Relaxed structures from a DFT study of interstitial O near the interface of HfO2/SiO2 on Si(110)

They can include metastable forms and reference structures, such as a clean host or a free molecule. Learned potentials proposed many of the starting structures, and made any amorphous part.

A periodic cell (H4Hf34O131Si122), relaxed in r2SCAN:
291
Lattice="10.8885 0 0 0 11.549 0 -0.6497 0.8591 35.8661" pbc="T T T"
Si 2.391 5.87 0.161
Si 6.745 3.955 0.307
Si 7.992 6.005 0.257
Si 1.173 7.924 0.34
Si 6.681 7.976 0.25
Si 2.547 9.867 0.257
Si 7.888 10.03 0.314
Si 2.566 2.137 0.444
Si 1.216 0.224 0.539
Si 6.485 0.372 0.504
Si 8.092 2.043 0.475
Si 1.097 3.951 0.513
Si 3.916 5.965 2.071
Si 5.346 4.067 2.246
Si 5.291 7.912 2.181
Si 3.878 9.808 2.231
Si 9.316 9.854 2.25
Si 9.318 5.978 2.255
Si 10.707 7.915 2.29
Si 5.175 0.211 2.391
Si 10.756 0.169 2.436
Si 9.424 2.097 2.385
Si 3.917 2.181 2.353
Si 10.683 4.056 2.423
Si 2.58 5.985 4.105
Si 6.632 0.19 4.235
Si 7.98 2.121 4.238
Si 6.649 4.07 4.208
Si 7.998 5.995 4.199
Si 1.178 7.891 4.211
Si 6.608 7.894 4.155
Si 2.555 9.797 4.2
Si 7.984 9.81 4.198
Si 1.234 0.189 4.295
Si 2.534 2.16 4.252
Si 1.193 4.089 4.29
Si 5.271 0.202 6.144
Si 3.923 2.138 6.146
Si 5.279 4.063 6.123
Si 3.905 5.979 6.087
Si 9.349 5.989 6.133
Si 5.271 7.892 6.093
Si 3.926 9.815 6.127
Si 9.35 9.812 6.136
Si 10.713 0.195 6.155
Si 9.358 2.132 6.166
Si 10.715 4.069 6.21
Si 10.732 7.895 6.152
Si 1.218 0.195 8.028
Si 7.981 5.986 8.042
Si 6.601 7.891 8.028
Si 6.623 0.206 8.066
Si 2.567 2.132 8.069
Si 7.993 2.133 8.099
Si 1.202 4.052 8.135
Si 6.629 4.053 8.055
Si 2.573 5.965 8.064
Si 1.221 7.904 8.065
Si 2.578 9.824 8.069
Si 7.967 9.811 8.061
Si 9.405 5.999 9.911
Si 10.69 11.73 9.869
Si 3.887 2.139 10.022
Si 9.397 2.125 10.013
Si 5.305 4.029 10.005
Si 3.911 5.933 10.032
Si -0.144 7.921 9.975
Si 5.242 7.887 9.956
Si 3.905 9.829 10.039
Si 9.342 9.818 9.977
Si 5.265 11.756 9.988
Si -0.169 4.075 10.069
Si 2.358 2.171 11.85
Si 6.849 4.021 11.812
Si 8.085 5.997 11.81
Si 6.695 7.877 11.787
Si 1.115 11.733 11.754
Si 1.238 7.872 11.885
Si 8.028 9.823 11.949
Si 6.666 11.773 11.869
Si 8.11 2.059 11.989
Si 2.539 5.943 11.99
Si 2.518 9.848 11.982
Si 1.021 4.073 12.13
Si 5.362 4.098 13.534
Si 5.147 0.444 13.622
Si 3.819 2.342 13.6
Si 5.376 8.005 13.688
Si -0.13 11.709 13.711
Si 4.06 6.007 13.807
Si 9.28 5.998 13.818
Si -0.072 7.783 13.799
Si 4.097 9.927 13.763
Si 9.489 9.686 13.851
Si 9.226 1.896 14.125
Si 10.443 3.992 14.164
O 1.242 11.842 14.678
H 5.853 0.726 14.876
H 8.285 6.217 14.907
O 6.357 8.321 14.97
O 3.268 2.78 15.13
O 5.619 3.948 15.205
O 0.845 7.804 15.201
O 3.492 5.475 15.298
O 8.755 9.331 15.296
O 8.243 1.471 15.41
O 3.861 9.716 15.393
O 0.261 4.231 15.668
Si 4.091 4.029 15.847
Si 7.272 9.223 15.943
O 6.837 10.783 16.109
Si 1.247 11.533 16.254
O 0.424 10.149 16.409
Si 7.611 0.573 16.631
Si 0.926 8.619 16.588
Si 3.446 9.919 16.92
O 0.489 1.156 17.004
O 2.689 11.356 16.954
Si -0.125 4.503 17.204
O 2.421 8.682 17.211
O 4.038 3.918 17.437
O 9.411 5.394 17.357
O 7.191 8.492 17.366
O 6.532 1.407 17.533
O 8.783 11.631 17.644
O -0.046 8.009 17.697
O 10.411 3.171 18.046
O 1.068 5.252 18.011
O 4.535 9.935 18.119
Si 0.469 1.926 18.401
O 7.055 5.879 18.648
Si 8.647 5.755 18.714
O 1.931 2.308 19.005
Si 6.517 1.794 19.116
O 8.985 7.328 19.178
Hf 6.856 7.932 19.196
O 7.315 3.157 19.35
Si 10.485 7.999 19.253
Hf 3.65 3.715 19.352
Hf 9.119 11.121 19.503
O -0.114 1.006 19.64
Si 1.255 5.543 19.618
O 4.776 7.907 19.672
Si 4.234 9.486 19.672
O 5.005 2.053 19.751
O 2.842 5.58 19.852
O 7.716 9.614 19.908
O 7.26 0.605 19.984
O 0.59 6.981 20.012
O 10.384 9.441 19.982
O 9.005 4.981 20.093
O 2.735 9.8 20.135
O 0.585 4.363 20.49
O 5.026 4.775 20.5
Hf 7.003 4.547 20.73
O 5.235 10.12 20.772
O 6.705 6.719 21.023
Hf 1.614 1.457 21.064
O 2.994 2.953 21.136
Hf 4.491 6.633 21.419
O 9.042 11.284 21.541
Hf 6.92 10.765 21.635
O 3.176 12.025 21.796
Hf 10.098 4.651 21.933
Hf 4.592 2.101 21.974
O 3.089 7.958 22.025
O 0.724 11.197 21.995
O 6.389 3.057 22.065
O 9.544 7.443 22.106
Hf 2.485 9.991 22.146
Hf 9.994 9.431 22.254
O 8.076 5.021 22.528
O 7.8 9.211 22.635
O 5.652 12.012 22.637
O 9.437 2.873 22.697
O 1.009 2.174 22.805
O 3.404 5.564 22.792
Hf 7.737 7.111 22.831
O 0.517 5.541 23.008
O 0.948 8.774 22.956
O 5.606 7.382 23.118
Hf 10.132 0.88 23.218
Hf 1.785 6.969 23.46
O 3.771 2.888 23.72
O 8.209 0.953 23.848
Hf 7.571 2.897 23.761
O 3.772 10.004 23.769
O 9.81 10.504 23.912
O 5.998 4.656 24.456
Hf 4.032 4.832 24.528
Hf 4.878 8.48 24.634
O 6.267 10.12 24.633
Hf 4.935 11.673 24.573
Hf 1.899 2.312 24.721
O 6.06 1.847 24.836
O 8.343 6.668 24.76
O 3.335 7.093 24.844
O 0.174 1.189 24.993
O 3.097 0.784 25.235
O 2.097 4.289 25.256
O 0.698 6.817 25.374
Hf 8.247 10.544 25.401
O 7.978 3.489 25.656
Hf 7.154 5.408 26.037
O 5.881 7.066 26.011
O 9.624 9.175 25.977
Hf 9.792 7.309 26.123
O 8.86 12.063 26.445
O 4.508 9.209 26.601
O 5.187 11.768 26.623
O 3.927 5.391 26.654
Hf 6.482 2.275 26.773
Hf 1.78 5.677 26.794
O 1.593 2.078 26.877
Hf -0.125 12.121 27.022
O 7.354 9.915 27.11
O 4.435 2.532 27.227
O 8.577 6.129 27.344
O 1.733 10.839 27.331
Hf 3.223 0.795 27.405
O 6.284 4.2 27.443
Hf 4.479 7.332 27.48
O 0.153 4.713 27.569
O 2.451 7.532 27.617
Hf 5.686 10.22 27.938
O -0.156 7.462 28.007
Hf 1.13 9.053 28.254
Hf 4.418 4.172 28.415
O -0.483 10.53 28.426
O 6.823 1.377 28.492
O -0.466 1.816 28.451
O 2.473 4.553 28.475
Hf 1.039 3.058 28.707
Hf 9.779 5.689 28.982
O 4.989 6.037 29.019
O 5.32 8.506 28.959
O 4.241 11.421 29.017
O 2.588 1.814 29.273
O 8.241 4.669 29.724
Si 9.654 10.713 29.855
O 8.137 11.243 29.864
Si 7.31 1.086 30.002
O 1.797 9.012 30.047
O 0.176 4.347 30.135
O 4.689 3.235 30.282
O 9.609 9.205 30.362
Hf 4.088 1.123 30.59
O 8.258 2.234 30.597
O 9.756 6.723 30.695
Hf 5.356 7.178 30.671
O 7.358 7.972 30.817
O -0.296 11.586 30.826
O 6.01 0.845 30.922
Si 8.118 3.783 31.063
Si 8.992 8.012 31.211
O 3.991 8.354 31.411
Si 2.399 8.501 31.48
O 4.618 5.535 31.633
O 0.457 2.366 31.703
Si 0.022 3.932 31.716
Si 5.122 4.032 31.684
O 7.008 6.858 31.79
O 6.726 3.954 31.863
O 1.739 7.074 31.868
Si -0.163 0.933 32.15
O 9.35 4.083 32.103
O 3.297 11.765 32.136
O 1.065 4.706 32.671
O 1.98 9.518 32.655
O 4.392 3.056 32.784
O 9.037 8.434 32.758
O 9.296 1.081 32.892
Si 1.269 6.243 33.161
Si 2.291 11.021 33.156
O 0.883 11.807 33.163
O -0.193 6.678 33.672
Si 9.572 7.734 34.099
Si 4.33 3.039 34.415
O 2.267 6.458 34.444
Si 8.943 1.136 34.466
O 2.772 10.912 34.713
O 8.115 2.479 34.868
O 2.787 3.062 34.897
O 5.096 4.394 34.908
O 8.399 6.937 34.862
H 5.12 8.808 34.932
O 8.155 11.317 34.861
O 5.008 1.676 34.986
O 10.241 8.877 35.027
O -0.544 1.253 35.226
H -0.506 4.64 35.245

A periodic cell (H4Hf34O131Si122, charge -1, net moment 1 μB), relaxed in r2SCAN:
291
Lattice="10.8885 0 0 0 11.549 0 -0.6497 0.8591 35.8661" pbc="T T T"
Si 2.433 5.857 0.195
Si 8.072 6.025 0.239
Si 6.732 7.987 0.248
Si 2.604 9.9 0.242
Si 6.801 3.987 0.329
Si 1.236 7.942 0.324
Si 7.918 10.053 0.324
Si 6.511 0.407 0.495
Si 8.137 2.06 0.49
Si 2.608 2.158 0.452
Si 1.116 3.959 0.545
Si 1.257 0.241 0.558
Si 3.955 5.976 2.099
Si 5.336 7.921 2.181
Si 3.917 9.823 2.233
Si 5.397 4.085 2.27
Si 9.367 6.003 2.261
Si 10.768 7.934 2.287
Si 9.353 9.868 2.261
Si 5.211 0.227 2.392
Si 9.453 2.11 2.412
Si 3.957 2.204 2.365
Si 10.795 0.183 2.453
Si 10.714 4.064 2.453
Si 2.62 5.998 4.124
Si 6.661 0.202 4.242
Si 6.689 4.088 4.231
Si 8.04 6.01 4.203
Si 1.215 7.908 4.222
Si 6.643 7.91 4.16
Si 2.598 9.808 4.207
Si 8.023 9.822 4.208
Si 1.271 0.203 4.309
Si 8.012 2.129 4.26
Si 2.574 2.171 4.262
Si 1.23 4.103 4.31
Si 5.315 4.073 6.141
Si 3.936 5.992 6.105
Si 9.383 6.003 6.142
Si 5.306 7.901 6.098
Si 3.956 9.829 6.142
Si 9.381 9.826 6.149
Si 5.306 0.209 6.156
Si 10.749 0.204 6.167
Si 9.39 2.143 6.185
Si 3.956 2.151 6.16
Si 10.749 4.078 6.225
Si 10.767 7.907 6.161
Si 1.243 0.208 8.044
Si 6.63 7.902 8.033
Si 6.652 0.214 8.083
Si 2.596 2.14 8.079
Si 8.026 2.137 8.117
Si 6.66 4.064 8.074
Si 2.602 5.975 8.078
Si 8.016 5.992 8.052
Si 1.248 7.918 8.079
Si 2.608 9.833 8.086
Si 8 9.816 8.073
Si 1.228 4.064 8.152
Si 9.432 6.012 9.926
Si -0.174 11.729 9.883
Si 3.913 2.146 10.032
Si 9.417 2.134 10.039
Si 5.331 4.035 10.02
Si 3.933 5.944 10.043
Si -0.112 7.928 9.992
Si 5.269 7.894 9.957
Si 9.361 9.825 9.997
Si 5.293 11.757 10.004
Si -0.14 4.076 10.088
Si 3.926 9.838 10.06
Si 2.37 2.166 11.84
Si 6.872 4.036 11.823
Si 8.112 6.008 11.823
Si 6.717 7.893 11.784
Si 1.126 11.733 11.773
Si 1.258 7.881 11.909
Si 6.687 11.779 11.893
Si 8.132 2.062 12.015
Si 2.56 5.94 11.999
Si 2.551 9.848 12.014
Si 8.066 9.825 11.979
Si 1.034 4.077 12.15
Si 5.379 4.095 13.539
Si 5.171 0.456 13.647
Si 3.821 2.352 13.591
Si 5.412 8.003 13.694
Si -0.107 11.723 13.737
Si 4.068 6.021 13.817
Si 9.294 6 13.833
Si -0.038 7.768 13.837
Si 4.126 9.938 13.814
Si 9.527 9.686 13.895
Si 9.222 1.894 14.163
Si 10.454 3.986 14.183
O 1.268 11.891 14.675
H 5.838 0.819 14.9
H 8.291 6.208 14.913
O 6.428 8.316 14.926
O 3.267 2.795 15.1
O 5.617 3.955 15.197
O 0.888 7.753 15.216
O 3.499 5.474 15.284
O 8.794 9.312 15.317
O 8.234 1.473 15.42
O 3.936 9.69 15.428
O 0.283 4.234 15.653
Si 4.088 4.027 15.864
Si 7.297 9.217 15.963
O 6.856 10.783 16.034
O 0.486 10.115 16.307
Si 1.274 11.525 16.252
Si 0.964 8.598 16.602
Si 7.607 0.554 16.658
O 2.725 11.352 16.919
O 0.472 1.099 17.013
Si 3.486 9.918 16.962
Si -0.129 4.491 17.204
O 2.46 8.676 17.21
O 9.402 5.372 17.317
O 4.019 3.897 17.429
O 7.18 8.485 17.358
O 6.506 1.365 17.536
O 8.776 11.597 17.64
O -0.033 8.035 17.698
O 10.401 3.135 17.987
O 1.059 5.255 17.979
O 4.568 9.962 18.149
Si 0.444 1.894 18.411
O 7.046 5.872 18.564
Si 8.627 5.732 18.683
O 1.911 2.271 18.983
Si 6.479 1.761 19.138
O 8.99 7.302 19.14
Hf 6.848 7.899 19.227
O 7.295 3.12 19.33
Si 10.474 7.988 19.261
Hf 3.641 3.686 19.382
Hf 9.043 11.093 19.548
O -0.163 0.996 19.638
Si 1.245 5.521 19.602
O 4.969 2.035 19.735
O 4.786 7.913 19.66
Si 4.259 9.492 19.715
O 2.828 5.556 19.82
O 7.685 9.592 19.889
O 7.203 0.569 20.003
O 8.983 4.943 20.048
O 0.595 6.967 19.986
O 10.36 9.43 19.976
O 2.747 9.817 20.11
O 0.554 4.321 20.418
O 5.024 4.762 20.464
Hf 6.992 4.51 20.726
O 5.24 10.099 20.841
O 6.746 6.677 20.966
Hf 1.575 1.442 21.08
O 2.96 2.952 21.127
Hf 4.482 6.615 21.436
O 8.995 11.269 21.56
Hf 6.89 10.759 21.78
O 3.145 12.03 21.78
Hf 10.09 4.587 21.907
Hf 4.547 2.121 22.043
O 3.096 7.959 21.985
O 0.696 11.19 21.986
O 6.366 3.054 22.062
O 9.59 7.399 22.096
Hf 2.48 9.988 22.144
Hf 9.985 9.413 22.266
O 8.083 4.989 22.505
O 7.821 9.13 22.557
O 9.412 2.836 22.698
O 5.592 12.043 22.664
O 0.982 2.171 22.806
O 3.395 5.538 22.75
Hf 7.778 7.068 22.823
O 0.54 5.456 22.93
O 0.95 8.768 22.931
O 5.641 7.312 23.05
Hf 10.123 0.856 23.273
Hf 1.733 6.941 23.43
O 3.742 2.91 23.728
O 3.753 10.021 23.735
Hf 7.539 2.895 23.789
O 8.191 0.943 23.867
O 9.78 10.47 23.908
O 6.319 10.142 24.437
O 5.964 4.64 24.455
Hf 4.877 8.455 24.549
Hf 4.005 4.89 24.558
Hf 4.931 11.651 24.643
Hf 1.88 2.315 24.738
O 3.32 7.096 24.722
O 6.046 1.839 24.828
O 8.33 6.7 24.756
O 0.194 1.148 25.011
O 3.094 0.81 25.248
O 2.046 4.3 25.199
O 0.61 6.778 25.262
Hf 8.202 10.588 25.48
O 7.917 3.529 25.67
Hf 7.108 5.501 26.037
O 5.779 7.052 25.958
O 9.529 9.206 26.035
Hf 9.795 7.354 26.18
O 4.619 9.26 26.366
O 8.922 12.082 26.484
O 3.829 5.442 26.63
O 5.167 11.857 26.676
Hf 6.401 2.408 26.771
Hf 1.643 5.626 26.771
O 1.567 2.131 26.895
O 4.367 2.669 27.144
O 7.18 10.104 27.088
Hf -0.091 12.077 27.098
Hf 3.242 0.907 27.437
O 6.2 4.355 27.449
O 8.544 6.168 27.357
O 2.313 7.434 27.357
O 1.781 10.982 27.368
Hf 4.338 7.453 27.487
O 0.044 4.606 27.588
O -0.077 7.338 27.969
Hf 5.483 10.162 27.99
Hf 1.539 9.104 28.321
Hf 4.332 4.276 28.401
O 6.874 1.781 28.54
O 2.383 4.601 28.463
O 3.51 9.175 28.514
O -0.385 10.449 28.476
O -0.406 1.721 28.58
Hf 0.999 3.073 28.73
O 5.841 8.338 28.814
Hf 9.791 5.753 28.98
O 4.665 6.155 29.067
O 4.372 11.639 29.061
O 2.665 1.953 29.308
O 8.197 11.445 29.655
O 8.232 4.761 29.82
Si 9.598 10.656 29.802
Si 7.4 1.254 29.962
O 0.195 4.377 30.183
O 4.744 3.402 30.312
O 1.515 8.934 30.278
O 9.107 9.234 30.313
Hf 4.184 1.282 30.618
Hf 5.435 7.314 30.559
O 8.405 2.302 30.664
O 9.8 6.808 30.685
O 6.116 1.012 30.929
O -0.359 11.429 30.901
Si 8.197 3.838 31.126
O 7.262 7.543 31.225
Si 8.817 7.955 31.214
O 4.039 8.486 31.275
Si 2.449 8.518 31.518
O 0.454 2.332 31.693
Si 0.068 3.92 31.738
Si 5.247 4.151 31.703
O 4.912 5.694 31.72
O 6.823 3.935 31.978
O 1.972 7.037 32.009
Si -0.151 0.879 32.119
O 9.422 4.138 32.191
O 3.364 11.867 32.163
O 1.131 4.663 32.722
O 4.434 3.188 32.797
O 9.135 8.432 32.754
O 2.171 9.518 32.775
O 9.336 1.079 32.923
Si 2.372 11.071 33.145
Si 1.379 6.193 33.211
O 0.921 11.788 33.151
O -0.059 6.691 33.754
Si 9.664 7.741 34.07
Si 4.372 3.104 34.406
Si 8.992 1.151 34.472
O 2.356 6.351 34.542
O 2.834 11.031 34.741
O 8.171 2.495 34.906
O 2.835 3.096 34.926
O 8.487 6.939 34.867
H 5.161 8.816 34.94
O 8.195 11.341 34.898
O 5.058 1.737 34.986
O 5.125 4.442 34.968
O -0.604 8.885 35.053
O -0.508 1.262 35.265
H -0.491 4.646 35.284

A periodic cell (H4Hf34O131Si122, charge -1, net moment 1 μB), relaxed in r2SCAN:
291
Lattice="10.8885 0 0 0 11.549 0 -0.6497 0.8591 35.8661" pbc="T T T"
Si 2.401 5.865 0.18
Si 2.559 9.88 0.236
Si 8.026 6.027 0.284
Si 1.186 7.93 0.314
Si 6.707 7.996 0.252
Si 7.885 10.068 0.325
Si 6.764 3.999 0.352
Si 6.479 0.421 0.479
Si 8.1 2.076 0.5
Si 2.592 2.164 0.453
Si 1.099 3.957 0.542
Si 1.246 0.245 0.552
Si 3.926 5.981 2.088
Si 5.305 7.928 2.181
Si 3.886 9.822 2.222
Si 5.358 4.089 2.28
Si 9.338 6.004 2.28
Si 10.725 7.941 2.279
Si 9.323 9.877 2.258
Si 5.181 0.23 2.377
Si 10.773 0.189 2.445
Si 9.433 2.113 2.408
Si 3.93 2.203 2.369
Si 10.688 4.072 2.448
Si 2.588 6.005 4.116
Si 6.636 0.204 4.228
Si 6.663 4.089 4.231
Si 8.009 6.015 4.215
Si 1.187 7.913 4.209
Si 6.617 7.912 4.16
Si 2.569 9.814 4.2
Si 7.995 9.828 4.206
Si 1.245 0.203 4.306
Si 7.986 2.134 4.253
Si 2.542 2.176 4.263
Si 1.204 4.106 4.306
Si 5.28 0.215 6.144
Si 5.286 4.079 6.138
Si 3.912 5.995 6.097
Si 9.359 6.005 6.146
Si 5.28 7.908 6.097
Si 3.934 9.83 6.13
Si 9.357 9.828 6.145
Si 10.722 0.209 6.163
Si 9.366 2.144 6.178
Si 3.932 2.152 6.155
Si 10.722 4.083 6.221
Si 10.741 7.912 6.153
Si 1.225 0.207 8.036
Si 6.607 7.904 8.031
Si 6.629 0.218 8.069
Si 2.575 2.144 8.076
Si 8 2.144 8.108
Si 1.209 4.063 8.143
Si 6.636 4.066 8.068
Si 2.579 5.978 8.072
Si 7.989 5.999 8.051
Si 1.227 7.918 8.068
Si 2.586 9.837 8.073
Si 7.974 9.823 8.068
Si 9.412 6.008 9.918
Si 10.695 11.74 9.875
Si 3.893 2.149 10.028
Si 9.401 2.135 10.02
Si 5.311 4.04 10.015
Si 3.916 5.943 10.039
Si -0.139 7.931 9.977
Si 5.247 7.898 9.956
Si 3.91 9.84 10.043
Si 9.347 9.828 9.984
Si 5.271 11.765 9.992
Si -0.163 4.084 10.075
Si 6.853 4.029 11.822
Si 8.09 6.005 11.815
Si 6.702 7.885 11.783
Si 1.117 11.742 11.76
Si 2.362 2.179 11.854
Si 1.244 7.878 11.884
Si 6.669 11.78 11.875
Si 8.113 2.067 11.994
Si 2.545 5.95 11.996
Si 8.034 9.831 11.955
Si 2.52 9.856 11.984
Si 1.024 4.081 12.135
Si 5.365 4.103 13.543
Si 5.146 0.448 13.627
Si 3.821 2.349 13.605
Si 5.382 8.011 13.68
Si -0.126 11.72 13.717
Si 4.065 6.013 13.814
Si 9.284 6.005 13.822
Si -0.067 7.788 13.797
Si 4.1 9.929 13.763
Si 9.498 9.693 13.856
Si 9.224 1.903 14.132
Si 10.446 3.997 14.168
O 1.247 11.864 14.676
H 5.846 0.727 14.883
H 8.29 6.227 14.91
O 6.377 8.332 14.943
O 3.267 2.79 15.129
O 5.618 3.952 15.212
O 0.854 7.801 15.192
O 3.497 5.481 15.302
O 8.77 9.328 15.297
O 8.233 1.48 15.405
O 3.871 9.702 15.389
O 0.271 4.23 15.662
Si 4.091 4.033 15.862
Si 7.282 9.221 15.941
O 6.851 10.783 16.093
Si 1.258 11.538 16.251
O 0.437 10.149 16.38
Si 7.612 0.576 16.635
Si 0.928 8.619 16.581
Si 3.452 9.911 16.918
O 2.704 11.352 16.937
O 0.501 1.15 17.012
Si -0.118 4.5 17.203
O 2.422 8.678 17.202
O 9.417 5.388 17.342
O 7.187 8.474 17.346
O 4.03 3.914 17.445
O 6.514 1.395 17.524
O 8.789 11.649 17.639
O -0.056 8.019 17.68
O 10.415 3.164 18.034
O 1.075 5.252 17.998
O 4.54 9.924 18.111
Si 0.471 1.923 18.412
O 7.054 5.877 18.599
Si 8.64 5.747 18.697
O 1.93 2.307 19.013
Si 6.501 1.789 19.111
O 8.985 7.32 19.161
Hf 6.855 7.921 19.191
Si 10.478 7.999 19.24
O 7.3 3.154 19.32
Hf 3.644 3.703 19.373
Hf 9.101 11.127 19.511
O -0.117 1.005 19.644
Si 1.256 5.543 19.61
O 4.993 2.044 19.745
O 4.781 7.899 19.665
Si 4.234 9.474 19.668
O 2.84 5.574 19.851
O 7.705 9.625 19.853
O 7.243 0.603 19.978
O 0.597 6.987 19.984
O 10.374 9.441 19.965
O 8.995 4.971 20.074
O 2.732 9.778 20.119
O 0.576 4.361 20.468
O 5.027 4.769 20.495
Hf 7.002 4.528 20.723
O 5.232 10.118 20.76
O 6.728 6.691 20.98
Hf 1.599 1.455 21.09
O 2.991 2.949 21.154
Hf 4.499 6.626 21.423
O 9.023 11.291 21.541
Hf 6.908 10.755 21.641
O 3.173 12.012 21.745
Hf 10.106 4.675 21.928
Hf 4.595 2.077 21.992
O 6.392 3.042 22.044
O 3.099 7.956 22.026
O 0.715 11.176 21.997
O 9.575 7.406 22.078
Hf 2.495 9.988 22.139
Hf 9.999 9.414 22.236
O 8.08 5.008 22.529
O 7.803 9.157 22.517
O 5.659 12.005 22.646
O 9.476 2.879 22.68
O 3.419 5.567 22.81
Hf 7.754 7.103 22.804
O 1.028 2.118 22.862
O 0.561 5.536 22.975
O 5.627 7.376 23.049
O 0.953 8.77 22.962
Hf 10.128 0.861 23.269
Hf 1.798 6.976 23.48
O 3.768 2.846 23.729
O 3.814 10.056 23.714
Hf 7.59 2.937 23.755
O 8.249 1.012 23.923
O 9.732 10.455 23.886
O 6.004 4.67 24.406
Hf 4.038 4.774 24.518
Hf 4.915 8.524 24.554
O 6.358 10.13 24.551
Hf 5.029 11.678 24.645
O 8.362 6.787 24.746
O 6.056 1.894 24.801
Hf 1.911 2.237 24.773
O 3.346 7.168 24.848
O 0.2 1.08 25.047
O 2.056 4.227 25.22
O 3.179 0.755 25.31
O 0.651 6.761 25.357
Hf 8.287 10.502 25.507
O 7.991 3.542 25.632
O 5.867 7.074 25.915
Hf 7.163 5.479 26.002
O 9.812 9.279 26.064
Hf 9.811 7.38 26.154
O 4.534 9.265 26.453
O 3.864 5.36 26.581
O 8.875 12.011 26.558
O 5.382 11.824 26.691
Hf 6.48 2.341 26.765
Hf 1.714 5.578 26.77
O 1.608 2.044 26.915
O 7.32 9.694 27.051
Hf -0.086 12.027 27.113
O 4.435 2.583 27.251
O 8.593 6.144 27.319
Hf 4.324 7.349 27.272
O 6.252 4.289 27.352
O 1.768 10.839 27.428
Hf 3.292 0.826 27.457
O 2.323 7.471 27.503
O 0.133 4.638 27.596
O -0.176 7.451 28.025
Hf 5.702 10.129 28.015
Hf 1.16 9.026 28.295
Hf 4.466 4.273 28.423
O -0.384 1.72 28.548
O 2.492 4.544 28.47
O 6.892 1.801 28.577
O -0.464 10.407 28.55
Hf 1.064 3.033 28.758
O 5.073 6.178 28.827
O 4.57 8.599 28.842
Hf 9.79 5.707 28.993
O 4.342 11.506 29.024
O 2.633 1.824 29.316
O 8.163 11.44 29.63
O 8.271 4.679 29.752
O 6.299 9.322 29.83
Si 9.514 10.618 29.888
Si 7.376 1.244 29.999
O 1.789 8.923 30.097
O 0.216 4.366 30.153
O 4.725 3.326 30.286
O 9.027 9.188 30.367
Hf 5.416 7.436 30.47
Hf 4.171 1.182 30.605
O 8.375 2.278 30.717
O 9.833 6.795 30.651
O 6.092 0.968 30.938
O -0.423 11.391 30.953
Si 8.172 3.834 31.117
O 7.273 7.252 31.137
Si 8.758 7.85 31.221
O 4.804 5.699 31.489
O 4.038 8.389 31.517
Si 2.451 8.488 31.53
O 0.406 2.324 31.624
Si 0.055 3.918 31.718
Si 5.19 4.176 31.651
O 6.779 4.001 31.912
O 1.806 7.057 31.943
Si -0.192 0.893 32.14
O 3.345 11.821 32.15
O 9.407 4.162 32.151
O 1.12 4.654 32.691
O 1.992 9.554 32.659
O 4.405 3.253 32.785
O 9.012 8.333 32.757
O 9.306 1.109 32.938
Si 2.318 11.059 33.136
Si 1.309 6.196 33.191
O 0.912 11.855 33.155
O -0.151 6.629 33.716
Si 9.597 7.69 34.085
Si 4.351 3.145 34.403
Si 8.965 1.175 34.498
O 2.298 6.4 34.492
O 2.79 10.951 34.709
O 8.137 2.517 34.905
O 2.813 3.121 34.915
O 8.446 6.9 34.908
H 5.146 8.813 34.936
O 8.182 11.354 34.902
O 5.039 1.768 34.955
O 5.105 4.481 34.96
O -0.629 8.858 35.003
O -0.523 1.298 35.258
H -0.505 4.636 35.279
